DFT results

compound  case  theory  result
the reactant complex of the gas-phase oxidative addition RhCl3 + NH3 → RhH(NH2)Cl3  singlet  ωB97X-D3(BJ)  Hirshfeld group charge Q of the atoms originating from the first reactant -0.36 e
gas-phase adduct of RhCl₃ with HI preceding oxidative addition to form RhHCl₃I  multiplicity = 1  ωB97X-D3(BJ)  Hirshfeld group charge Q of the atoms originating from the first reactant -0.25 e
entrance-channel complex of the gas-phase RuCl₄ + CH₃OH → Ru(CH₃O)Cl₃ + HCl protolysis  multiplicity = 1  ωB97X-D3(BJ)  Hirshfeld group charge Q of the atoms originating from the first reactant -0.17 e
reactant complex of the gas-phase reaction HfCl4 + cyclo[NHSiH2NHSiH2] → Hf(cyclo[NSiH2NHSiH2])Cl3 + HCl  singlet; second reactant: a molecular model of a silazane ring of two Si; surface modeled: silicon nitride  ωB97X-D3(BJ)  Hirshfeld group charge Q of the atoms originating from the first reactant -0.18 e
reactant complex of the gas-phase oxidative addition Ru(cymene) + HI → RuH(cymene)I  triplet; cymene: p-cymene  ωB97X-D3(BJ)  Hirshfeld group charge Q of the atoms originating from the first reactant -0.11 e; summed atomic spin populations Σρ_spin of the reactant 1 fragment 1.88
reactant complex of the gas-phase reaction Al(CH3CH(CH3)O)(CH3)2 + cyclo[NHSiH2NHSiH2] → Al(NHSiH2NHSiH2CH3)(CH3CH(CH3)O)(CH3)  singlet; second reactant: a molecular model of a silazane ring of two Si; surface modeled: silicon nitride  ωB97X-D3(BJ)  Hirshfeld group charge Q of the atoms originating from the first reactant -0.25 e
reactant complex of the gas-phase protolysis Ni(tmeda)Cl2 + N2H4 → Ni(NH2NH)(tmeda)Cl + HCl  triplet; tmeda: tetramethylethylenediamine  ωB97X-V  Hirshfeld group charge Q of the atoms originating from the first reactant -0.16 e; summed atomic spin populations Σρ_spin of the reactant 1 fragment 1.93
product complex (PC) for the abstraction RuCl₄(g) + SiH₃(g) → RuCl₃(g) + SiH₃Cl(g)  multiplicity = 2  ωB97X-D3(BJ)  Hirshfeld group charge Q of the atoms originating from the first reactant -0.32 e; summed atomic spin populations Σρ_spin of the reactant 1 fragment 1.01
intermediate in the gas-phase formation of RhH₂Cl₃ from RhCl₃ and H₂ via oxidative addition  spin singlet, original and newly formed bonds coexisting  ωB97X-D3(BJ)  Hirshfeld group charge Q of the atoms originating from the first reactant -0.10 e
reactant complex of the gas-phase protolysis MnCp2 + N2H4 → Mn(NH2NH)Cp + CpH  sextet  ωB97X-D3(BJ)  Hirshfeld group charge Q of the atoms originating from the first reactant -0.20 e; summed atomic spin populations Σρ_spin of the reactant 1 fragment 4.94